First-principles data

When the yttrium-vacancy pair (Y_Al–Va_N) in AlN (charge state -1, S = 1, approximately Cs symmetry) is calculated with DD-PBE0 on HSE06 geometries (remark: the ground state is unsure), the net spin on all the Al atoms is 1.03 electrons, the net spin on all the N atoms is 0.48 electrons and the net spin on all the Y atoms is 0.49 electrons.